NaTcAs (P4/nmm) | DFT-r2SCAN (remark: the magnetic order is undecided) | largest local moment 0.72 μ_B | μ0M 0.00 T | absolute value of the spin polarization at EF 0.0 %